Calculated properties

the reaction MoCl5* → MoCl4* + Cl* on Mo(110) precovered with 7.1 CH3 per nm², 1.12 nm² cell by rev-vdW-DF2 (remark: this method missed its lab check on clean surfaces' barriers; the layer rearranges into a higher form than its reference, and a lower one may exist; the clean surface's value is doubtful) → change in apparent activation energy relative to the clean surface, both measured from the gas phase 4.68 eV
Al$_{2}$Cu in I4/mcm, 0.2 atomic percent excess copper by RPBE + dilute-defect thermodynamics (remark: the same calculation in r2SCAN missed its lab check on diffusion in compounds; a lower path may exist) → apparent basal-plane diffusion activation energy at 300 °C, Cu antisite–vacancy complex mechanism, formation plus migration 1.50 eV, Q$_{2V}$,eff (⟂ c, 300 °C), E$_{f}$,2V + E$_{m}$,2V 2.72 eV
pristine W(110), C atom (in C6H13S; bonded to 2 H and 2 C; C-C 1.52 to 1.53 Å) of reacted HexSH (split into C6H13S (on W) and H (on W)), θ = 0.88 nm⁻² by r²SCAN+rVV10 (remark: other products may be lower) → internuclear distance of the carbon-hydrogen bond 1.10 Å, height z (z = 0 at the top heavy atom of the adsorbate-free surface) 4.0 Å
OZn, hydrogen-hydrogen pair (H$_\text{i}$–H$_\text{i}$), charge 0, C3v symmetry, local vibrational mode: the 3rd highest of 3, mainly a rattling of the whole H2 molecule by r2SCAN meta-GGA → wave number within the harmonic approximation 727 1/cm
electron-induced loss of a singly charged chlorine cation from gas-phase Si(SiH$_{3}$)Cl$_{3}$ leaving neutral Si(SiH$_{3}$)Cl$_{2}$ and 2 free electrons by PBE0-D3(BJ)//ωB97X-D3(BJ) (remark: not checked against measurements) → E$_{th}$ (thermochemical, 0 K) 17.47 eV
outward diffusion of C at the Si-terminated TaSi2(10-12) surface, 1.0 C atoms/nm², from its most stable site up to 2.15 Å deep to that on the surface by BEEF-vdW on rescaled rev-vdW-DF2 geometries (remark: not checked against measurements) → overall activation energy (no ZPE) 0.55 eV
slab model of the tetragonal HfO$_{2}$ (101) surface (P42/nmc, free-standing, 6 cation layers), indexed on a 3.6 × 3.6 × 5.2 Å cell, bare, doped with 1 N for O and 1 F for O per 45 Å² cell, dopants in the outermost cation layer by LDA on r²SCAN+rVV10 geometries (remark: not checked against measurements; the doped film is only metastable) → solution energy (taking up HF and NH3 and giving off H2O) 0.991 eV per N, ΔE$_{vac}$(doped) − ΔE$_{vac}$(undoped) with ΔE$_{vac}$ taken as dopant-side face minus far face -0.26 eV
Si, gold-carbon pair (Au$_\text{Si}$–C$_\text{Si}$), spin-polarized, total moment 0 μB at charge state +1 and 1 μB at charge state 0 by r2SCAN meta-GGA → mass-weighted lattice relaxation ΔQ between the +1 and 0 charge states 1.19 amu^½ Å, peak atomic displacement for the +1/0 charge-state pair 0.07 Å
O migration in bulk Cu by RPBE (remark: the same calculation in r2SCAN missed its lab check) → substitutional O energy relative to the most stable O site there 0.21 eV, relative energy of interstitial O, referenced to the most stable O state there 0.00 eV
gaseous Zn(NEt2)2, name: bis(diethylamido)zinc by binary-encounter-Bethe (BEB) theory on Hartree-Fock orbitals with an ωB97M-V threshold (remark: not checked against measurements) → rate coefficient for ionization by electron impact (Maxwell–Boltzmann distribution, k_BT_e = 2 eV) 1.3e-15 m³/s, rate coefficient for ionization by electron impact (Maxwell–Boltzmann distribution, k_BT_e = 3 eV) 7.5e-15 m³/s, rate coefficient for ionization by electron impact (Maxwell–Boltzmann distribution, k_BT_e = 5 eV) 4.1e-14 m³/s, rate coefficient for ionization by electron impact (Maxwell–Boltzmann distribution, k_BT_e = 10 eV) 2e-13 m³/s
gas-phase dissociative ionization e⁻ + Al(vinyl)3 → Al(vinyl)2 + C2H3⁺ + 2 e⁻ by PBE0-D3(BJ)//ωB97X-D3(BJ) (remark: not checked against measurements) → E$_{th}$ (thermochemical, 0 K) 12.46 eV
amorphous InGaZnO4 of low density (5.24 g/cm³), Zn atom (bonded to 4 O at 1.93 to 2.11 Å), defect-free, quenched sample 8 by HSE06 on r²SCAN geometries (remark: such values missed their lab check; a learned potential made the glass) → ⁶⁷Zn quadrupolar coupling constant C_Q 18.4 MHz
breakdown of AlH(CH$_{3}$)Cl already adsorbed on Al/Ni-terminated NiAl(110) into AlHCl* and CH$_{3}$* by rev-vdW-DF2 → Al–C distance in the transition state, breaking bond 2.96 Å, abs(ν$_{imag}$) at the TS, rigid slab 95 1/cm, net QTAIM charge on the adsorbate in the transition state -0.14 e, ZPE correction to E$_{a}$,fwd -0.03 eV
RuSi in Pm$\bar{3}$m, free-standing 1.9 nm thick (100) film, 13-atomic-layer slab, Si termination on both surfaces, 300 K, current ∥ [010] by PBEsol + non-self-consistent spin-orbit coupling on rescaled r²SCAN geometries (remark: not checked against measurements) → Sharvin conductance per unit width with E$_{F}$ shifted by -0.2 eV 14.1 G₀/nm, Sharvin conductance per unit width with E$_{F}$ shifted by -0.1 eV 16.0 G₀/nm, Sharvin conductance per unit width with E$_{F}$ shifted by +0.1 eV 14.4 G₀/nm, Sharvin conductance per unit width with E$_{F}$ shifted by +0.2 eV 12.7 G₀/nm
an isolated pair of neutral Zn and Tl atoms, lowest electronic state found by scalar-relativistic r²SCAN → gap from the lowest to the next electron configuration found with the atoms 0.35 Å apart 0.49 eV, gap from the lowest to the next electron configuration found with the atoms 1 Å apart 0.12 eV, gap from the lowest to the next electron configuration found with the atoms 1.2 Å apart 1 eV, gap from the lowest to the next electron configuration found with the atoms 1.3 Å apart 0.55 eV, gap from the lowest to the next electron configuration found with the atoms 1.4 Å apart 0.16 eV, gap from the lowest to the next electron configuration found with the atoms 1.5 Å apart 0.18 eV
SiO$_{2}$-on-silicon system with (001) substrate orientation, Si atom (bonded to 1 H at 1.49 Å and 3 Si at 2.34 to 2.39 Å; 0.9 Å into the Si from the interface) in a stack by HSE06 hybrid DFT (remark: one small model of the interface) → net charge on Si from ground-state IAO population analysis 0.00 e
gas-phase reaction SiMe3Cl + NH3 → SiMe2Cl(NH2) + CH4 by r²SCAN-D4//PBE0-D3(BJ) (remark: not checked against measurements; the barrier from the reactants' complex may be much higher) → ΔH^‡ at 298 K for one step, referenced to isolated reactants 210.5 kJ mol⁻¹
gas-phase dissociative ionization e⁻ + MoCl3(OMe) → MoCl2(OMe)⁺ + Cl + 2 e⁻ by r²SCAN-D4//ωB97X-D3(BJ) (remark: not checked against measurements) → E$_{th}$ (thermochemical, 0 K) 11.40 eV
isolated neutral Na–Sb diatomic system, unrestricted formalism, lowest electronic state obtained by scalar-relativistic CCSD(T) (remark: unlike r2SCAN's) → N↑ − N↓ at 0.3 Å separation 0.00, N↑ − N↓ at 1.6 Å separation 0.00
aqueous conversion of [Hg(C2H7NO)(H2O)3]²⁺ (roughly trigonal bipyramidal, singlet, ligand bound by 1 alcohol OH and 1 amine N, protonated at coordinated alcohol O) to [Hg(C2H7NO)(H2O)2]²⁺ (seesaw, singlet, ligand bound by 1 alcohol OH and 1 amine N, protonated at coordinated alcohol O), balanced by liquid water; ligand, in any protonation state: ethanolamine by LC-ωPBE-D3(BJ)/SMD//B3LYP-D4 with no outer waters (remark: not checked against measurements) → ΔG° at 25 °C -4.5 kJ mol⁻¹
SO$_{2}$ adsorbed on hydroxylated α-cristobalite SiO$_{2}$(101) with 4.9 single Si–OH groups per nm², molecular adsorbate, areal density 0.61 nm⁻² by rev-vdW-DF2//r²SCAN+rVV10 (remark: the same calculation in r2SCAN+rVV10 missed its lab check) → adsorption energy E$_{ads}$ (negative = exothermic) -0.48 eV
Ta(CH$_{3}$)Cl adsorbate on an ε-TaN(10$\bar{1}$1) slab with N termination by rev-vdW-DF2 (remark: this method missed its lab check) → formation energy ΔE$_{f}$ with respect to solid tantalum and gaseous CH$_{4}$, HCl and H$_{2}$ -1.77 eV
subsurface interstitial O under the ferromagnetic Co(0001) surface, 2.1 O atoms/nm², most stable site up to 2.15 Å deep by r²SCAN+rVV10 on rescaled rev-vdW-DF2 geometries (remark: the same calculation in rev-vdW-DF2 missed its lab check on pure metals) → energy change on absorbing O from H$_{2}$O(g) and releasing H$_{2}$(g) (negative if energetically favourable) 2.20 eV, ΔE relative to on-surface O 2.58 eV
vacant O site in amorphous In–Ga–Zn oxide (In:Ga:Zn = 2:3:1), averaged across sites, E$_{F}$ at the CBM, relative to half the O$_{2}$ energy by HISS (remark: a learned potential made the glass; not checked against measurements; some of its traps are shallow in r2SCAN, and may ionise in a larger cell) → E^f (q = 0) 3.88 eV